Simulation summary

With r²SCAN, we obtain for silver (Ag) (Fm-3m) (in shear on (110) along [001], other stresses relaxed) (remark: this method missed its lab check; in r2SCAN an instability sets in before the peak) an ideal shear strength (first peak of the true stress) of 6.93 GPa and a ratio of the ideal strength to the shear modulus of 0.167. Calculations on calcium oxide (CaO) (Fm-3m) (in shear on (111) along [11-2], other stresses relaxed) with RPBE (remark: the same calculation in r2SCAN missed its lab check; in r2SCAN an instability sets in before the peak) yield an ideal shear strength (first peak of the true stress) of 16.1 GPa. With RPBE, we obtain for cobalt (Co) (P6$_3$/mmc) (under a constant hydrostatic pressure of 4 GPa, in shear on (0001) along [1-100], other stresses relaxed, stress and strain counted from the hydrostatic state) (remark: not checked against measurements) an ideal shear strength (first peak of the true stress) of 6.01 GPa and an engineering shear strain at the peak stress of 8.8 %. With r²SCAN, we obtain for an ordered alloy with As on 1 of 16 Ge sites in Ge (Fd-3m) (neutral Ge15As cell of symmetry F-43m, in shear on (111) along [11-2], other stresses relaxed) (remark: not checked against measurements; earlier instabilities weren't tested) an ideal shear strength (first peak of the true stress) of 5.55 GPa, an engineering shear strain at the peak stress of 38.5 % and a change in the ideal shear strength from the pure host's of -10.3 %. Calculations on hafnium diboride (HfB$_2$) (P6/mmm) (AlB2-type structure, in shear on (10-10) along [-12-10], other stresses relaxed) with GGA-PBEsol (remark: the same calculation in r2SCAN missed its lab check) yield an ideal shear strength (first peak of the true stress) of 45.2 GPa. Calculations on strontium fluoride (SrF$_2$) (Fm-3m) (fluorite-type structure, in shear on (001) along [110], other stresses relaxed) with GGA-PBEsol (remark: the same calculation in r2SCAN missed its lab check; in r2SCAN an instability sets in before the peak) yield an ideal shear strength (first peak of the true stress) of 5.86 GPa. With RPBE, we obtain for Cu$_3$Sn (Pmmn) (D0a structure, axes b < c < a, in shear on (001) along [010], other stresses relaxed) (remark: the same calculation in r2SCAN missed its lab check) an ideal shear strength (first peak of the true stress) of 4.22 GPa. With r²SCAN, we obtain for ZnTe (F-43m) (in shear on (111) along [11-2], other stresses relaxed) (remark: this method missed its lab check; another distortion may set in much earlier) an ideal shear strength (first peak of the true stress) of 4.17 GPa and a ratio of the ideal strength to the shear modulus of 0.208. Calculations on an ordered alloy with germanium at a site fraction x = 1/8 on the gallium sublattice of gallium arsenide (GaAs) (F-43m) (neutral Ga7GeAs8 cell of symmetry F-43m, in shear on (111) along [11-2], other stresses relaxed) with HSE06 on r²SCAN geometries (remark: not checked against measurements; a rough estimate, from a coarse k-mesh; another distortion may set in much earlier; earlier instabilities weren't tested) yield an ideal shear strength (estimated at r2SCAN's peak strain) of 6.04 GPa. With GGA-PBEsol, we obtain for scandium trialuminide (Al$_3$Sc) (Pm-3m) (L12 structure, under a constant hydrostatic pressure of 4 GPa, in shear on (111) along [11-2], other stresses relaxed, stress and strain counted from the hydrostatic state) (remark: not checked against measurements) an ideal shear strength (first peak of the true stress) of 7.68 GPa and an engineering shear strain at the peak stress of 19.6 %. With r²SCAN, we obtain for GeTe (R3m) (polar rhombohedral structure, in shear on (10-11) along [-12-10], other stresses relaxed) (remark: this method missed its lab check; the functionals may not fail in the same way; the crystal gives way abruptly) an ideal shear strength (first peak of the true stress) of 2.04 GPa. With r²SCAN, we obtain for IrSi (Pnma) (MnP-type structure, axes b < a < c, in shear on (100) along [010], other stresses relaxed) (remark: this method missed its lab check) an ideal shear strength (first peak of the true stress) of 8.49 GPa and a ratio of the ideal strength to the shear modulus of 0.082. Calculations on zirconium carbide (ZrC) (Fm-3m) (in shear on (111) along [11-2], other stresses relaxed) with GGA-PBEsol (remark: the same calculation in r2SCAN missed its lab check; in r2SCAN an instability sets in before the peak) yield an ideal shear strength (first peak of the true stress) of 50.9 GPa. With HSE06 on r²SCAN geometries, we obtain for boron arsenide (BAs) (F-43m) (under a constant hydrostatic pressure of 4 GPa, in shear on (111) along [11-2], other stresses relaxed, stress and strain counted from the hydrostatic state) (remark: not checked against measurements; another distortion may set in much earlier) an ideal shear strength (estimated at r2SCAN's peak strain) of 23.7 GPa. Calculations on copper(I) iodide (CuI) (F-43m) (in shear on (111) along [-1-12], other stresses relaxed) with r²SCAN (remark: this method missed its lab check) yield an ideal shear strength (first peak of the true stress) of 4.15 GPa and a ratio of the ideal strength to the shear modulus of 0.361. With GGA-PBEsol, we obtain for Pd2Si (P-62m) (Fe2P-type structure, in shear on (01-10) along [0001], other stresses relaxed) (remark: the same calculation in r2SCAN missed its lab check; in r2SCAN an instability sets in before the peak) an ideal shear strength (first peak of the true stress) of 13.5 GPa. With HSE06 on r²SCAN geometries, we obtain for scandium nitride (ScN) (Fm-3m) (in shear on (111) along [11-2], other stresses relaxed) (remark: the same calculation in r2SCAN missed its lab check; in r2SCAN an instability sets in before the peak) an ideal shear strength (estimated at r2SCAN's peak strain) of 42.4 GPa. Calculations on gallium phosphide (GaP) (F-43m) (in shear on (111) along [1-10], other stresses relaxed) with RPBE (remark: the same calculation in r2SCAN missed its lab check) yield an ideal shear strength (first peak of the true stress) of 8.13 GPa. Calculations on boron nitride (BN) (P6$_3$mc) (wurtzite structure, in shear on (0001) along [2-1-10], other stresses relaxed) with r²SCAN (remark: this method missed its lab check) yield an ideal shear strength (first peak of the true stress) of 73.6 GPa and a ratio of the ideal strength to the shear modulus of 0.210. With r²SCAN, we obtain for zinc oxide (ZnO) (P6$_3$mc) (wurtzite structure, under a constant hydrostatic pressure of 4 GPa, in shear on (0001) along [1-100], other stresses relaxed, stress and strain counted from the hydrostatic state) (remark: not checked against measurements) an ideal shear strength (first peak of the true stress) of 7.21 GPa and an engineering shear strain at the peak stress of 31.5 %. With RPBE, we obtain for an ordered alloy with yttrium at a site fraction x = 1/4 on the aluminum sublattice of aluminum nitride (AlN) (P6$_3$mc) (wurtzite structure, neutral Al3YN4 cell of symmetry P3m1, Y fills whole (0001) planes, in shear on (10-10) along [-12-10], other stresses relaxed) (remark: not checked against measurements; the cell distorts with no load, and only one orientation of that was followed; a plane has slipped, so the cell is no longer wurtzite; earlier instabilities weren't tested) an ideal shear strength (first peak of the true stress) of 13.2 GPa, an engineering shear strain at the peak stress of 21 % and a change in the ideal shear strength from the pure host's of -26.8 %.